{"compound": "Sm2OS2", "space_group": "P21/c", "system": "(001) surface, ending in S over S and O", "method": "DFT-r2SCAN", "outward relaxation of surface S atoms relative to the slab center [Å]": -0.04}
{"compound": "LiN3", "space_group": "C2/m", "system": "(31-1) surface, ending in N over LiN", "method": "DFT-r2SCAN", "outward relaxation of surface N atoms relative to the slab center [Å]": 0.02}
{"compound": "LiAlCl4 (lithium aluminum chloride)", "space_group": "No. 14", "system": "(010) face, outermost layer Li, subsurface Cl", "method": "DFT-r2SCAN", "outward relaxation of surface Li atoms relative to the slab center [Å]": -0.60}
{"compound": "Ti3Te4", "space_group": "C2/m", "system": "(40-1) surface, ending in half a plane of TiTe2 over Ti", "method": "r²SCAN+rVV10", "outward relaxation of surface Ti atoms relative to the slab center [Å]": -0.41, "outward relaxation of surface Te atoms relative to the slab center [Å]": 0.05}
{"compound": "C6H7BrN2O3Pb (100) surface", "space_group": "No. 14", "system": "outermost layer Br, subsurface H", "method": "r²SCAN+rVV10", "outward relaxation of surface Br atoms relative to the slab center [Å]": -0.14}
{"compound": "Ti3AuAl2 (010) surface", "space_group": "No. 65", "system": "outermost layer Ti, subsurface Al", "method": "DFT-r2SCAN", "outward relaxation of surface Ti atoms relative to the slab center [Å]": -0.05}
{"compound": "YPdZn2 (021) surface", "space_group": "No. 63", "system": "outermost layer Y, subsurface Zn", "method": "DFT-r2SCAN", "outward relaxation of surface Y atoms relative to the slab center [Å]": -0.24}
{"compound": "Ni5Al3 (110) surface", "space_group": "No. 65", "system": "outermost layer half a layer of NiAl, subsurface Ni", "method": "DFT-r2SCAN", "outward relaxation of surface Ni atoms relative to the slab center [Å]": -0.27, "outward relaxation of surface Al atoms relative to the slab center [Å]": -0.06}
{"compound": "Sr2Nb2O7", "space_group": "Cmc21", "system": "(010) surface, ending in O over Sr, O and Nb", "method": "DFT-r2SCAN", "outward relaxation of surface O atoms relative to the slab center [Å]": -0.07}
{"compound": "Y3Co3Al (010) surface", "space_group": "No. 63", "system": "outermost layer 2 Y, subsurface Co", "method": "DFT-r2SCAN", "outward relaxation of surface Y atoms relative to the slab center [Å]": -0.25}
{"compound": "RbLaNb2O7 (010) surface", "space_group": "No. 74", "system": "outermost layer half a layer of Rb, subsurface O", "method": "DFT-r2SCAN", "outward relaxation of surface Rb atoms relative to the slab center [Å]": -0.69}
{"compound": "BaNiS2 (001) surface", "space_group": "No. 129", "system": "outermost layer S, subsurface Ba", "method": "DFT-r2SCAN", "outward relaxation of surface S atoms relative to the slab center [Å]": 0.01}
{"compound": "AgAs3O8", "space_group": "C2/m", "system": "(001) surface, ending in half a plane of Ag over O", "method": "DFT-r2SCAN", "outward relaxation of surface Ag atoms relative to the slab center [Å]": -0.28}
{"compound": "Mg2TaN3", "space_group": "C2/m", "system": "(10-1) surface, ending in Mg2TaN3 over Mg2TaN3", "method": "DFT-r2SCAN", "outward relaxation of surface Mg atoms relative to the slab center [Å]": 0.02, "outward relaxation of surface Ta atoms relative to the slab center [Å]": -0.14}
{"compound": "HfFe6Ga6 (011) surface", "space_group": "No. 71", "system": "outermost layer half a layer of Fe, subsurface 2 Ga", "method": "DFT-r2SCAN", "outward relaxation of surface Fe atoms relative to the slab center [Å]": -0.17}
{"compound": "Ca3Al2Si2", "space_group": "Immm", "system": "(001) surface, ending in Ca over Si", "method": "DFT-r2SCAN", "outward relaxation of surface Ca atoms relative to the slab center [Å]": -0.05}
{"compound": "Ca4BiNTe (101) surface", "space_group": "No. 63", "system": "outermost layer Ca4BiNTe, subsurface Ca4BiNTe", "method": "r²SCAN+rVV10", "outward relaxation of surface Bi atoms relative to the slab center [Å]": 0.01, "outward relaxation of surface N atoms relative to the slab center [Å]": -0.09, "outward relaxation of surface Te atoms relative to the slab center [Å]": -0.10}
{"compound": "Sr4MoO6 (11-1) surface", "space_group": "No. 15", "system": "outermost layer Sr2O2, subsurface Sr", "method": "r²SCAN+U", "outward relaxation of surface O atoms relative to the slab center [Å]": -0.10, "outward relaxation of surface Sr atoms relative to the slab center [Å]": -0.27}
{"compound": "Au4Ga3", "space_group": "I4/mmm", "system": "(001) surface, ending in Ga over Au", "method": "DFT-r2SCAN", "outward relaxation of surface Ga atoms relative to the slab center [Å]": 0.08}
{"compound": "C8H24Cl4N2Pb (100) surface", "space_group": "No. 36", "system": "outermost layer H, subsurface 2 H, C and C", "method": "r²SCAN+rVV10", "outward relaxation of surface H atoms relative to the slab center [Å]": -0.47}
{"compound": "Ba2CePtO6 (110) surface", "space_group": "No. 225", "system": "outermost layer 2 O, subsurface Ba2CePtO2", "method": "DFT-r2SCAN", "outward relaxation of surface O atoms relative to the slab center [Å]": -0.24}
{"compound": "Se2O5 (diselenium pentoxide)", "space_group": "No. 14", "system": "(10-1) face, outermost layer half a layer of O, subsurface O, O, SeO, half a layer of O and Se", "method": "r²SCAN+rVV10", "outward relaxation of surface O atoms relative to the slab center [Å]": -0.12}
{"compound": "γ-barium metaphosphate (001) surface", "system": "outermost layer O, subsurface P", "method": "DFT-r2SCAN", "outward relaxation of surface O atoms relative to the slab center [Å]": -0.03}
{"compound": "ZrRh (001) surface", "space_group": "No. 63", "system": "outermost layer ZrRh, subsurface ZrRh", "method": "DFT-r2SCAN", "outward relaxation of surface Rh atoms relative to the slab center [Å]": -0.14}